Calculated properties

According to r²SCAN, double perovskite LiLa<sub>2</sub>IrO<sub>6</sub> has a reaction energy for O<sub>2</sub> evolution of 3.58 eV per molecule and a relative mass loss Δm/m<sub>0</sub> for the first O<sub>2</sub> release step of 7.0 %.